{"compound": "Hf₂GeAs₃", "space_group": "P4̄m2", "method": "DFT (r2SCAN)", "remark": "doubtful", "electronic DOS in a window of about ±0.4 eV centered on the Fermi energy [states/eV per atom]": 0.343}